r2SCAN+rVV10 shifted to the HSE06 gap gives Tl2Ac2NpS6 [C2/m] a refractive index (589 nm, nearly ⊥ ab plane) of 2.44, an index of refraction along a at a wavelength of 589 nm of 2.48 and a refractive index at 589 nm in a direction 3° from the b axis of 2.54.
r2SCAN shifted to the HSE06 gap with spin–orbit coupling predicts that LiAcBiH [P3m1] has a real part of the refractive index at 589 nm with the electric field perpendicular to c of 4.76 and a refractive index nc at 589 nm of 5.12.
r2SCAN+rVV10 shifted to the HSE06 gap predicts that CsCuO [Cmcm] has an index of refraction along a at a wavelength of 589 nm of 1.87, a refractive index nb at 589 nm of 1.92 and a refractive index nc at 589 nm of 2.71.
r2SCAN shifted to the HSE06 gap gives Na2Pd(NO3)4 [P21/c] a refractive index at 589 nm in a direction 15° from the a axis of 1.65, a principal index of refraction at λ = 589 nm with vibration direction 12° from c of 1.73 and a refractive index nb at 589 nm of 1.74.
r2SCAN+U shifted to the HSE06 gap predicts that Li5VO4F [Cc] has a refractive index at 589 nm in a direction 42° from the a axis of 1.70, a refractive index nb at 589 nm of 1.72 and a principal index of refraction at λ = 589 nm with vibration direction 29° from c of 1.82.
r2SCAN+rVV10 shifted to the HSE06 gap predicts that K2ReCl6 [P4/mnc] has a real part of the refractive index at 589 nm with the electric field perpendicular to c of 1.91 and a refractive index nc at 589 nm of 1.92.
r2SCAN+rVV10 shifted to the HSE06 gap gives LaBiCl6 [C2/m] a refractive index nb at 589 nm of 1.94, a refractive index at 589 nm in a direction 33° from the a axis of 2.03 and a principal index of refraction at λ = 589 nm with vibration direction 49° from c of 2.05.
r2SCAN shifted to the HSE06 gap gives YAg2SbSe4 [P2/m] a refractive index at 589 nm in a direction 34° from the a axis of 4.35, a principal index of refraction at λ = 589 nm with vibration direction 13° from c of 5.36 and a refractive index nb at 589 nm of 5.60.
r2SCAN shifted to the HSE06 gap with spin–orbit coupling gives KTl2YBr6 [R3] a real part of the refractive index at 589 nm with the electric field perpendicular to c of 1.98 and a refractive index nc at 589 nm of 1.93.
r2SCAN shifted to the HSE06 gap predicts that barium indium oxide [I-42m] has a real part of the refractive index at 589 nm with the electric field perpendicular to c of 2.04 and a refractive index nc at 589 nm of 2.01.
r2SCAN shifted to the HSE06 gap predicts that FeGeOTe [P212121] has an index of refraction along a at a wavelength of 589 nm of 2.99, a refractive index nb at 589 nm of 3.28 and a refractive index nc at 589 nm of 3.18.
r2SCAN shifted to the HSE06 gap gives hafnium fluoride [I4_1/amd] a real part of the refractive index at 589 nm with the electric field perpendicular to c of 1.61 and a refractive index nc at 589 nm of 1.58.
r2SCAN+rVV10 shifted to the HSE06 gap predicts that W2SeS3 [P-6m2] has a real part of the refractive index at 589 nm with the electric field perpendicular to c of 4.66 and a refractive index nc at 589 nm of 3.09.
r2SCAN shifted to the HSE06 gap gives Fr2Pb2Ge2O7 [P-3m1] a real part of the refractive index at 589 nm with the electric field perpendicular to c of 1.95 and a refractive index nc at 589 nm of 1.90.
r2SCAN+rVV10 shifted to the HSE06 gap predicts that SrCaZnSbAs [Cmc2_1] has an index of refraction along a at a wavelength of 589 nm of 3.75, a refractive index nb at 589 nm of 3.76 and a refractive index nc at 589 nm of 3.84.
r2SCAN+U shifted to the HSE06 gap gives Bi4CoFe3O12 [P1] a refractive index at 589 nm in a direction 33° from the a axis of 2.54, a refractive index at 589 nm in a direction 45° from the b axis of 2.63 and a n (λ = 589 nm, E along another direction 45° from b) of 2.72.